## a-Si₃N₄ with 4.3 NH₂/nm² and 4.3 NH/nm², reaction N-H* + Ru(dmpd)2 → N-Ru(dmpd)* + Hdmpd (Ru(dmpd)2 = bis(2,4-dimethylpentadienyl)ruthenium) at a full inhibitor layer of acetic acid (bound by AcOH + NH2* → C2H3O2* + NH3; 4.3 per nm²), in-plane cell area 1.16 nm², pressure of the gas 10 Pa
transition-state theory on r2SCAN+rVV10 results
remark: not checked against measurements; a higher saddle may lie on the way; a spectator ligand has slipped on or left its metal; its edge-sharing tetrahedra may be unusually reactive; one patch of a glass that a learned potential made; the slab has a lower form; with estimated vibrations
Arrhenius activation energy of the reaction from the adsorbed state at 250 °C: 3.36 eV
log10(A / s⁻¹) for the reaction from the adsorbed state at 250 °C: 12.9
decadic logarithm of the rate coefficient in s⁻¹ for reaction out of the adsorbed state at 250 °C: -19.5
log10 of the backward rate constant (s⁻¹) at 250 °C: 8.6
base-10 logarithm of the reactive sticking coefficient, 250 °C: -31.7